DFT results

RPBE ΔSCF on r2SCAN+rVV10 geometries gives an N atom (bonded to 2 C and Zr, and to Rh of the surface; one of 3 alike) of intact adsorbed Zr(NMe2)4 on Rh(111) (clean surface) (areal coverage of 1.01 per square nanometer) (remark: not checked against measurements) a core-level N 1s binding-energy shift (relative to N bonded to 2 C and Zr in gaseous Zr(NMe2)4, after adding the adsorbate-free surface's work function) of 0.68 eV.